Relaxed structures from a DFT study of C on Mg's site in Mg3CdTe4 (P-43m)

They can include metastable forms and reference structures, such as a clean host or a free molecule. Learned potentials proposed many of the starting structures, and made any amorphous part.

A periodic cell (1 C, 6 Cd, 17 Mg and 24 Te atoms, charge -2), relaxed in HSE06:
48
Lattice="6.4584 -6.4584 6.4584 6.4584 -6.4584 -6.4584 6.4584 12.9167 0" pbc="T T T"
Mg 8.657 -2.719 -5.301
Te 11.367 4.737 -4.817
Te 11.166 -1.504 -4.742
Te 7.898 -5.218 -4.58
C 7.511 -1.51 -3.896
Mg 9.068 -0.035 -3.467
Mg 9.715 -6.726 -3.3
Mg 9.766 6.372 -3.161
Mg 12.943 3.151 -3.106
Te 11.19 -4.823 -1.819
Te 7.7 -1.902 -1.754
Te 1.843 -1.795 -1.771
Te 4.956 -4.877 -1.748
Te 14.532 -1.585 -1.719
Te 11.077 1.552 -1.746
Te 8.012 4.808 -1.616
Te 4.639 1.858 -1.44
Te 14.765 4.596 -1.441
Mg 9.589 -3.304 -0.16
Cd 6.376 0.072 -0.205
Cd 6.514 -6.5 -0.123
Cd 12.892 -6.24 -0.127
Mg 16.188 -3.121 -0.076
Cd 0.227 -0.223 -0.081
Cd 12.823 0.043 -0.105
Mg 9.663 3.198 -0.009
Cd 6.39 6.462 0.029
Mg 9.856 9.503 -0.047
Mg 10.097 -9.81 0.236
Te 14.396 -4.464 1.491
Te 11.128 -1.608 1.517
Te 8.215 -4.959 1.626
Te 4.985 -1.769 1.591
Te 14.64 1.513 1.585
Te 8.027 1.609 1.611
Te 11.335 4.775 1.601
Te 8.102 8.088 1.636
Te 11.87 -7.982 1.866
Mg 13.006 3.154 3.146
Mg 6.392 3.294 3.134
Mg 9.751 6.461 3.182
Mg 9.974 -6.411 3.316
Mg 6.618 -3.301 3.254
Mg 12.689 -3.178 3.28
Mg 9.6 -0.024 3.25
Te 4.985 -4.949 4.833
Te 11.279 1.642 4.766
Te 8.099 -1.646 4.963

A periodic cell (1 C, 6 Cd, 17 Mg and 24 Te atoms, charge -3, net moment 1 μB), relaxed in HSE06:
48
Lattice="6.4584 -6.4584 6.4584 6.4584 -6.4584 -6.4584 6.4584 12.9167 0" pbc="T T T"
Cd 6.581 -6.461 -6.307
C 8.528 -3.253 -4.971
Te 8.077 1.414 -4.782
Te 11.253 4.755 -4.759
Te 7.449 -4.845 -4.225
Mg 8.591 -1.403 -3.958
Mg 9.474 -6.395 -3.169
Mg 12.872 -3.105 -3.218
Mg 6.525 3.122 -3.224
Mg 9.75 6.478 -3.117
Mg 12.799 3.178 -3.025
Te 11.164 -4.702 -1.679
Te 11.128 1.498 -1.656
Te 11.332 -11.285 -1.551
Te 1.679 -1.622 -1.579
Te 4.832 1.616 -1.628
Te 8.111 4.793 -1.621
Te 4.752 -4.753 -1.549
Te 14.566 -1.654 -1.506
Te 14.493 4.798 -1.488
Te 7.808 -1.818 -1.379
Cd 12.727 -6.408 -0.072
Mg 3.353 3.406 -0.098
Cd 6.367 -6.349 0.025
Cd 12.871 0.115 -0.004
Mg 9.781 3.216 -0.008
Cd 6.599 6.541 0.034
Mg 9.779 -9.621 0.111
Mg 16.113 -3.356 0.124
Mg 3.253 -3.225 0.116
Mg 9.632 -3.135 0.081
Cd 6.491 0.06 0.097
Te 4.947 5.003 1.627
Te 11.422 -8.127 1.709
Te 8.088 -4.827 1.728
Te 11.364 -1.633 1.701
Te 14.595 1.632 1.685
Te 8.108 1.761 1.694
Te 11.28 4.838 1.721
Te 4.741 -1.52 1.763
Te 8.101 8.166 1.804
Mg 9.767 -6.522 3.183
Mg 9.725 0.07 3.189
Mg 6.437 -3.174 3.263
Mg 12.973 3.261 3.265
Mg 9.695 6.462 3.348
Te 8.068 -1.477 4.73
Te 11.332 1.664 4.853

A periodic cell (1 C, 6 Cd, 17 Mg and 24 Te atoms, charge -4), relaxed in HSE06 with forces of up to 0.12 eV/Å left:
48
Lattice="6.4584 -6.4584 6.4584 6.4584 -6.4584 -6.4584 6.4584 12.9167 0" pbc="T T T"
Te 11.182 4.767 -4.793
C 8.897 -3.906 -4.578
Te 8.203 1.336 -4.645
Te 7.051 -5.024 -4.408
Mg 8.721 -1.963 -3.835
Mg 9.615 -5.614 -3.556
Mg 6.596 3.118 -3.252
Mg 12.886 -3.116 -3.189
Mg 9.78 6.545 -3.13
Mg 12.856 3.38 -2.99
Te 4.853 1.629 -1.682
Te 11.198 1.608 -1.667
Te 17.634 1.72 -1.715
Te 8.181 -7.891 -1.622
Te 8.12 4.836 -1.619
Te 4.722 -4.704 -1.476
Te 11.333 -4.703 -1.511
Te 14.575 -1.625 -1.517
Te 7.877 -1.813 -1.283
Mg 9.714 -9.513 0.041
Cd 6.434 -6.351 -0.044
Cd 12.873 0.142 -0.019
Mg 9.758 3.219 0.005
Cd 6.523 6.557 -0.001
Cd 12.859 -6.447 0.08
Mg 9.694 -3.172 0.15
Cd 6.438 0.068 0.081
Mg 3.307 3.122 0.112
Mg 16.032 -3.377 0.172
Mg 3.212 -3.149 0.165
Te 4.954 4.943 1.614
Te 11.428 -8.18 1.737
Te 11.399 -1.602 1.734
Te 8.113 1.712 1.719
Te 14.601 1.671 1.657
Te 11.266 4.876 1.682
Te 8.06 -4.805 1.764
Te 4.659 -1.374 1.79
Te 7.989 8.222 1.765
Mg 9.777 -6.522 3.155
Mg 6.38 -3.08 3.223
Mg 12.917 3.245 3.213
Mg 9.603 6.493 3.238
Mg 9.678 -0.016 3.261
Te 8.114 -8.112 4.796
Te 11.26 1.684 4.84
Te 8.105 -1.629 4.863
Cd 12.856 6.429 6.328

A periodic cell (1 C, 6 Cd, 17 Mg and 24 Te atoms, charge +2), relaxed in DD-RSH-CAM with forces of up to 0.13 eV/Å left:
48
Lattice="6.4584 -6.4584 6.4584 6.4584 -6.4584 -6.4584 6.4584 12.9167 0" pbc="T T T"
Te 11.338 -1.666 -4.798
Te 8.07 1.674 -4.76
Te 11.308 4.78 -4.756
Te 7.757 -4.527 -4.479
Mg 9.658 -0.061 -3.325
Mg 9.722 6.516 -3.321
C 6.462 -3.227 -3.185
Mg 12.976 3.131 -3.228
Mg 9.626 -6.433 -3.093
Te 5.151 -4.525 -1.912
Te 7.775 -1.938 -1.905
Te 14.579 -1.668 -1.665
Te 11.246 1.549 -1.689
Te 8.133 4.899 -1.693
Te 11.344 -4.919 -1.57
Te 4.756 1.732 -1.572
Te 14.628 4.721 -1.572
Cd 6.577 -6.449 -0.052
Mg 3.267 -3.111 -0.051
Cd 6.344 -0.02 -0.052
Mg 9.689 3.225 -0.095
Mg 9.654 -3.358 -0.05
Mg 16.149 -3.233 0.01
Cd 12.926 -0.033 -0.044
Cd 6.458 6.481 -0.043
Cd 13.063 -6.518 0.071
Cd 19.24 0.047 0.07
Mg 16.22 3.105 0.094
Mg 3.159 3.342 0.096
Te 11.2 -1.656 1.527
Te 8.102 1.567 1.508
Te 11.275 4.887 1.509
Te 8.179 8.11 1.533
Te 8.156 -4.892 1.683
Te 4.76 -1.573 1.682
Te 14.498 1.657 1.662
Te 11.619 -8.403 1.978
Mg 6.459 -3.231 3.208
Mg 12.86 -3.135 3.225
Mg 9.704 0.015 3.174
Mg 6.519 3.134 3.217
Mg 12.859 3.316 3.216
Mg 9.675 6.438 3.177
Mg 9.753 -6.487 3.366
Te 8.11 -1.645 4.786
Te 11.259 1.657 4.794
Te 11.274 8.096 4.786
Te 8.039 -8.008 4.883

A periodic cell (1 C, 6 Cd, 17 Mg and 24 Te atoms, charge +1, net moment 1 μB), relaxed in DD-RSH-CAM:
48
Lattice="6.4584 -6.4584 6.4584 6.4584 -6.4584 -6.4584 6.4584 12.9167 0" pbc="T T T"
Cd 6.39 -6.383 -6.376
Te 11.317 -1.66 -4.81
Te 8.068 1.653 -4.781
Te 11.302 4.802 -4.785
Te 7.816 -4.571 -4.545
Mg 9.625 -0.084 -3.286
Mg 9.752 6.543 -3.286
Mg 9.612 -6.408 -3.159
C 6.453 -3.227 -3.212
Mg 12.962 3.162 -3.238
Te 5.101 -4.559 -1.877
Te 7.815 -1.898 -1.878
Te 14.569 -1.66 -1.668
Te 11.245 1.563 -1.691
Te 8.136 4.891 -1.692
Te 11.32 -4.9 -1.588
Te 4.764 1.702 -1.587
Te 14.608 4.758 -1.592
Cd 6.529 -6.41 -0.079
Mg 9.628 -3.306 -0.077
Mg 3.291 -3.149 -0.078
Cd 6.385 -0.057 -0.085
Mg 9.69 3.226 -0.072
Mg 16.142 -3.232 0.009
Cd 12.92 -0.018 -0.033
Cd 6.461 6.472 -0.036
Mg 9.766 -9.743 0.09
Cd 12.981 -6.537 0.084
Mg 3.145 3.288 0.093
Te 11.211 -1.654 1.545
Te 8.09 1.573 1.522
Te 11.284 4.883 1.527
Te 8.166 8.113 1.542
Te 8.14 -4.871 1.659
Te 4.772 -1.583 1.661
Te 14.517 1.662 1.651
Te 11.552 -8.344 1.916
Mg 6.457 -3.226 3.209
Mg 12.87 -3.163 3.226
Mg 9.69 0.01 3.185
Mg 6.496 3.147 3.211
Mg 12.879 3.31 3.218
Mg 9.684 6.452 3.187
Mg 9.758 -6.499 3.3
Te 4.818 -4.816 4.804
Te 8.098 -1.639 4.804
Te 11.264 1.657 4.794
Te 8.056 -8.014 4.869

A periodic cell (1 C, 6 Cd, 17 Mg and 24 Te atoms), relaxed in DD-RSH-CAM:
48
Lattice="6.4584 -6.4584 6.4584 6.4584 -6.4584 -6.4584 6.4584 12.9167 0" pbc="T T T"
Cd 6.452 -6.393 -6.381
Te 11.284 -1.656 -4.815
Te 8.067 1.637 -4.797
Te 11.288 4.808 -4.802
Te 7.885 -4.638 -4.627
Mg 9.6 -6.413 -3.223
C 6.444 -3.237 -3.23
Mg 9.603 -0.088 -3.24
Mg 12.934 3.185 -3.231
Mg 9.752 6.532 -3.237
Te 5.012 -4.632 -1.819
Te 7.879 -1.847 -1.831
Te 14.556 -1.659 -1.661
Te 11.242 1.582 -1.675
Te 8.115 4.858 -1.676
Te 11.284 -4.89 -1.607
Te 1.617 -1.596 -1.604
Te 4.765 1.667 -1.606
Te 14.584 4.771 -1.608
Cd 6.47 -6.399 -0.091
Mg 9.602 -3.271 -0.084
Mg 3.29 -3.215 -0.077
Cd 6.423 -0.084 -0.094
Mg 16.136 -3.236 0.012
Cd 12.909 -0.013 -0.017
Mg 9.674 3.218 -0.038
Cd 6.45 6.456 -0.018
Mg 9.757 -9.7 0.075
Cd 12.915 -6.543 0.072
Mg 3.143 3.23 0.075
Te 8.114 -4.866 1.648
Te 11.216 -1.662 1.57
Te 4.777 -1.613 1.647
Te 8.072 1.583 1.564
Te 14.532 1.644 1.643
Te 11.279 4.856 1.556
Te 8.132 8.102 1.576
Te 11.47 -8.288 1.832
Mg 9.751 -6.52 3.237
Mg 6.447 -3.239 3.209
Mg 12.87 -3.2 3.226
Mg 9.676 -0.003 3.201
Mg 6.457 3.164 3.219
Mg 12.898 3.281 3.216
Mg 9.686 6.45 3.201
Te 8.087 -1.651 4.808
Te 11.266 1.649 4.798
Te 11.273 8.09 4.819

A periodic cell (1 C, 6 Cd, 17 Mg and 24 Te atoms, charge -1, net moment 1 μB), relaxed in DD-RSH-CAM with forces of up to 0.11 eV/Å left:
48
Lattice="6.4584 -6.4584 6.4584 6.4584 -6.4584 -6.4584 6.4584 12.9167 0" pbc="T T T"
Mg 8.706 -2.677 -5.448
Te 11.206 -1.551 -4.763
Te 11.349 4.721 -4.809
Te 7.961 -5.137 -4.596
C 7.283 -1.812 -4.009
Mg 9.744 -6.673 -3.301
Mg 9.658 0.17 -3.249
Mg 13.049 3.229 -3.164
Mg 9.813 6.386 -3.133
Te 7.812 -1.544 -1.946
Te 4.988 -4.833 -1.754
Te 11.184 -4.801 -1.774
Te 1.779 -1.774 -1.725
Te 14.549 -1.648 -1.677
Te 8.032 4.777 -1.672
Te 11.299 1.703 -1.594
Te 8.323 -8.257 -1.456
Te 4.573 1.927 -1.486
Mg 9.49 -3.272 -0.224
Cd 12.845 -6.298 -0.092
Cd 6.202 0.133 -0.146
Cd 12.917 6.403 -0.1
Mg 9.818 9.486 -0.081
Mg 16.173 -3.211 -0.029
Cd 0.184 -0.176 -0.019
Cd 12.905 -0.022 -0.007
Mg 9.62 3.231 0.023
Cd 6.422 6.439 -0.025
Mg 9.981 -9.866 0.154
Te 11.109 -1.666 1.483
Te 8.185 -4.935 1.589
Te 14.491 -4.694 1.595
Te 4.939 -1.782 1.564
Te 8.016 1.567 1.587
Te 11.305 4.769 1.626
Te 8.114 8.051 1.622
Te 14.65 1.518 1.655
Te 11.677 -8.053 1.875
Mg 6.577 -3.318 3.22
Mg 12.729 -3.243 3.217
Mg 9.613 -0.054 3.226
Mg 12.979 3.16 3.172
Mg 6.42 3.252 3.163
Mg 9.73 6.436 3.213
Mg 9.854 -6.386 3.368
Te 4.964 -4.946 4.822
Te 11.261 1.614 4.757
Te 8.035 -1.637 4.906

A periodic cell (1 C, 6 Cd, 17 Mg and 24 Te atoms, charge -2), relaxed in DD-RSH-CAM with forces of up to 0.13 eV/Å left:
48
Lattice="6.4584 -6.4584 6.4584 6.4584 -6.4584 -6.4584 6.4584 12.9167 0" pbc="T T T"
Mg 8.656 -2.724 -5.302
Te 11.363 4.735 -4.812
Te 11.156 -1.508 -4.735
Te 7.907 -5.221 -4.576
C 7.516 -1.507 -3.905
Mg 9.068 -0.03 -3.465
Mg 9.719 -6.724 -3.296
Mg 9.765 6.372 -3.161
Mg 12.943 3.151 -3.108
Te 11.188 -4.818 -1.819
Te 7.706 -1.901 -1.766
Te 1.846 -1.796 -1.776
Te 4.945 -4.878 -1.747
Te 14.536 -1.591 -1.724
Te 11.076 1.558 -1.746
Te 8.015 4.804 -1.619
Te 4.643 1.856 -1.452
Te 14.77 4.591 -1.448
Mg 9.583 -3.301 -0.164
Cd 6.376 0.067 -0.201
Cd 6.518 -6.498 -0.123
Cd 12.889 -6.24 -0.126
Mg 16.188 -3.122 -0.074
Cd 0.224 -0.221 -0.082
Cd 12.825 0.041 -0.103
Mg 9.663 3.199 -0.008
Cd 6.387 6.46 0.03
Mg 9.855 9.505 -0.048
Mg 10.099 -9.806 0.238
Te 14.398 -4.462 1.496
Te 11.122 -1.613 1.52
Te 8.219 -4.953 1.631
Te 4.979 -1.774 1.598
Te 14.646 1.519 1.588
Te 8.03 1.614 1.616
Te 11.332 4.773 1.605
Te 8.107 8.09 1.64
Te 11.871 -7.986 1.873
Mg 13.007 3.154 3.146
Mg 6.389 3.294 3.134
Mg 9.752 6.461 3.183
Mg 9.975 -6.414 3.312
Mg 6.618 -3.301 3.255
Mg 12.69 -3.175 3.278
Mg 9.6 -0.025 3.251
Te 4.979 -4.942 4.829
Te 11.274 1.646 4.762
Te 8.101 -1.648 4.962

A periodic cell (1 C, 6 Cd, 17 Mg and 24 Te atoms, charge -3, net moment 1 μB), relaxed in DD-RSH-CAM with forces of up to 0.16 eV/Å left:
48
Lattice="6.4584 -6.4584 6.4584 6.4584 -6.4584 -6.4584 6.4584 12.9167 0" pbc="T T T"
Cd 6.578 -6.459 -6.308
C 8.53 -3.249 -4.977
Te 8.079 1.416 -4.781
Te 11.249 4.753 -4.755
Te 7.461 -4.841 -4.226
Mg 8.593 -1.404 -3.954
Mg 9.472 -6.396 -3.168
Mg 12.872 -3.107 -3.218
Mg 6.526 3.122 -3.226
Mg 9.748 6.479 -3.119
Mg 12.801 3.179 -3.027
Te 11.161 -4.698 -1.683
Te 11.13 1.509 -1.653
Te 11.327 -11.281 -1.557
Te 1.68 -1.624 -1.583
Te 4.829 1.622 -1.633
Te 8.114 4.788 -1.626
Te 14.571 -1.659 -1.512
Te 14.498 4.792 -1.492
Te 11.198 8.162 -1.547
Te 7.814 -1.819 -1.377
Cd 12.727 -6.409 -0.075
Mg 3.354 3.407 -0.1
Cd 6.371 -6.348 0.022
Cd 12.873 0.111 -0.004
Mg 9.779 3.218 -0.006
Cd 6.599 6.541 0.033
Mg 9.779 -9.623 0.112
Mg 16.113 -3.356 0.126
Mg 3.25 -3.224 0.117
Mg 9.633 -3.138 0.082
Cd 6.488 0.06 0.097
Te 4.945 4.997 1.63
Te 11.413 -8.126 1.71
Te 8.093 -4.824 1.734
Te 11.359 -1.637 1.705
Te 14.597 1.636 1.689
Te 8.112 1.763 1.698
Te 11.278 4.835 1.724
Te 4.736 -1.525 1.769
Te 8.105 8.169 1.809
Mg 9.766 -6.522 3.186
Mg 9.725 0.069 3.19
Mg 6.438 -3.174 3.264
Mg 12.972 3.261 3.266
Mg 9.696 6.461 3.347
Te 8.074 -1.481 4.727
Te 11.326 1.666 4.849

A periodic cell (1 C, 6 Cd, 17 Mg and 24 Te atoms, charge -4), relaxed in DD-RSH-CAM with forces of up to 0.18 eV/Å left:
48
Lattice="6.4584 -6.4584 6.4584 6.4584 -6.4584 -6.4584 6.4584 12.9167 0" pbc="T T T"
Te 11.177 4.765 -4.788
C 8.906 -3.907 -4.579
Te 8.2 1.345 -4.649
Te 7.063 -5.022 -4.413
Mg 8.726 -1.967 -3.83
Mg 9.616 -5.615 -3.557
Mg 6.595 3.119 -3.25
Mg 12.889 -3.117 -3.189
Mg 9.779 6.546 -3.132
Mg 12.858 3.38 -2.995
Te 4.849 1.635 -1.686
Te 11.2 1.619 -1.663
Te 17.632 1.722 -1.72
Te 8.182 -7.902 -1.621
Te 8.123 4.833 -1.623
Te 4.708 -4.705 -1.473
Te 11.33 -4.695 -1.516
Te 14.58 -1.63 -1.522
Te 7.884 -1.815 -1.281
Mg 9.716 -9.517 0.042
Cd 6.435 -6.348 -0.045
Cd 12.874 0.138 -0.018
Mg 9.757 3.221 0.007
Cd 6.522 6.556 -0.001
Cd 12.856 -6.448 0.075
Cd 6.437 0.069 0.08
Mg 3.306 3.123 0.11
Mg 16.035 -3.375 0.171
Mg 9.694 -3.174 0.152
Mg 3.209 -3.147 0.166
Te 4.953 4.934 1.617
Te 11.417 -8.177 1.738
Te 11.395 -1.607 1.738
Te 8.117 1.715 1.722
Te 14.602 1.674 1.661
Te 11.264 4.873 1.686
Te 8.064 -4.801 1.77
Te 4.657 -1.378 1.792
Te 7.993 8.223 1.769
Mg 9.775 -6.52 3.158
Mg 6.38 -3.08 3.224
Mg 12.917 3.246 3.214
Mg 9.604 6.493 3.238
Mg 9.68 -0.015 3.261
Te 8.115 -8.115 4.792
Te 11.257 1.686 4.836
Te 8.109 -1.63 4.857
Cd 12.851 6.427 6.328

A periodic cell (6 Cd, 18 Mg and 24 Te atoms), relaxed in HSE06:
48
Lattice="6.4584 -6.4584 6.4584 6.4584 -6.4584 -6.4584 6.4584 12.9167 0" pbc="T T T"
Te 8.116 -4.846 -4.818
Te 11.243 -1.596 -4.814
Te 11.321 4.786 -4.817
Mg 9.703 -6.48 -3.218
Mg 6.476 -3.254 -3.227
Mg 12.88 -3.187 -3.222
Mg 9.646 0.046 -3.22
Mg 12.952 3.188 -3.218
Mg 9.716 6.413 -3.224
Te 4.876 -4.877 -1.636
Te 11.26 -4.799 -1.629
Te 8.068 -1.608 -1.634
Te 14.548 -1.624 -1.627
Te 4.801 1.645 -1.629
Te 11.275 1.644 -1.618
Te 8.079 4.828 -1.621
Te 14.596 4.769 -1.62
Te 8.133 11.236 -1.63
Cd 12.894 -6.428 0.006
Mg 9.67 -3.204 0.004
Mg 16.148 -3.224 0.003
Cd 6.428 0.018 0.013
Cd 12.912 0.005 0.005
Mg 3.215 3.245 0.012
Mg 9.671 3.235 0.017
Mg 16.185 3.181 0.017
Cd 12.962 6.406 0.013
Cd 6.446 6.468 0.011
Mg 9.732 9.639 -0.003
Cd 6.508 12.863 0.012
Te 11.306 -8.102 1.64
Te 8.101 -4.832 1.64
Te 14.52 -4.781 1.633
Te 4.832 -1.659 1.645
Te 11.246 -1.6 1.64
Te 14.58 1.598 1.647
Te 8.051 1.664 1.649
Te 11.307 4.796 1.647
Te 8.126 8.057 1.639
Mg 9.696 -6.478 3.223
Mg 6.47 -3.243 3.246
Mg 12.878 -3.199 3.237
Mg 9.645 0.028 3.24
Mg 12.942 3.195 3.236
Mg 9.724 6.437 3.247
Te 4.872 -4.867 4.849
Te 8.073 -1.618 4.84
Te 11.277 1.634 4.83

A periodic cell (6 Cd, 18 Mg and 24 Te atoms), relaxed in DD-RSH-CAM:
48
Lattice="6.4584 -6.4584 6.4584 6.4584 -6.4584 -6.4584 6.4584 12.9167 0" pbc="T T T"
Te 8.116 -4.837 -4.819
Te 11.239 -1.598 -4.816
Te 11.312 4.786 -4.82
Mg 9.702 -6.475 -3.226
Mg 6.473 -3.249 -3.232
Mg 12.88 -3.187 -3.228
Mg 9.645 0.047 -3.226
Mg 12.948 3.194 -3.223
Mg 9.714 6.418 -3.229
Te 4.866 -4.867 -1.646
Te 11.256 -4.794 -1.639
Te 8.072 -1.61 -1.642
Te 14.55 -1.625 -1.638
Te 4.795 1.651 -1.638
Te 11.269 1.651 -1.629
Te 8.081 4.827 -1.633
Te 14.598 4.771 -1.63
Te 8.132 11.236 -1.641
Cd 12.895 -6.427 0.001
Mg 9.67 -3.203 -0.003
Mg 16.145 -3.22 -0.004
Cd 6.425 0.02 0.001
Cd 12.91 0.009 0
Mg 9.67 3.238 0.01
Mg 16.182 3.185 0.01
Mg 3.21 3.25 0.009
Cd 12.957 6.413 0.005
Cd 6.444 6.47 0.004
Mg 9.727 9.643 -0.009
Cd 6.504 12.867 0.006
Te 11.297 -8.104 1.638
Te 8.104 -4.825 1.637
Te 14.524 -4.774 1.63
Te 4.828 -1.661 1.641
Te 11.241 -1.603 1.637
Te 14.581 1.607 1.645
Te 8.054 1.667 1.644
Te 11.301 4.796 1.644
Te 8.126 8.066 1.636
Mg 9.696 -6.474 3.219
Mg 6.468 -3.241 3.238
Mg 12.875 -3.201 3.233
Mg 9.644 0.03 3.232
Mg 12.938 3.199 3.23
Mg 9.721 6.442 3.239
Te 4.865 -4.858 4.839
Te 8.076 -1.621 4.829
Te 11.27 1.641 4.819

A periodic cell (1 C, 6 Cd, 17 Mg and 24 Te atoms, charge -3, net moment 1 μB), relaxed in r2SCAN+rVV10:
48
Lattice="6.4584 -6.4584 6.4584 6.4584 -6.4584 -6.4584 6.4584 12.9167 0" pbc="T T T"
Mg 8.587 -2.461 -5.091
Te 11.284 4.74 -4.884
Te 7.833 -5.039 -4.609
Mg 9.807 0.124 -3.422
Mg 9.659 -6.506 -3.303
C 8.528 -1.459 -3.234
Mg 6.357 3.034 -3.222
Mg 12.922 3.227 -3.217
Mg 9.711 6.379 -3.236
Te 11.187 -4.752 -1.716
Te 14.539 -1.651 -1.722
Te 8.107 4.683 -1.74
Te 11.198 8.034 -1.7
Te 8.159 11.209 -1.686
Te 7.505 -2.217 -1.604
Te 11.289 1.648 -1.601
Te 17.717 1.567 -1.607
Te 14.55 4.781 -1.593
Te 4.747 1.655 -1.506
Cd 6.391 -6.389 -0.083
Cd 12.741 -6.442 -0.075
Mg 16.157 -3.244 -0.101
Cd 6.517 -0.069 -0.138
Cd 6.582 6.415 -0.101
Mg 3.309 -3.289 -0.016
Mg 9.502 -3.256 -0.032
Cd 0.092 -0.07 -0.035
Cd 12.88 -0.096 -0.015
Mg 9.655 3.195 0.039
Mg 9.744 -9.651 0.067
Te 14.5 -4.754 1.46
Te 4.945 4.844 1.462
Te 11.216 -1.721 1.617
Te 14.562 1.551 1.597
Te 11.296 4.793 1.634
Te 8.091 8.101 1.62
Te 11.428 -8.203 1.664
Te 8.095 -4.939 1.715
Te 4.871 -1.704 1.687
Te 8.104 1.551 1.661
Mg 6.4 3.229 3.114
Mg 9.905 -6.519 3.228
Mg 12.966 3.184 3.201
Mg 9.692 6.46 3.187
Mg 6.501 -3.274 3.31
Mg 9.637 -0.132 3.305
Te 11.317 1.581 4.763
Te 8.105 -1.724 5.003
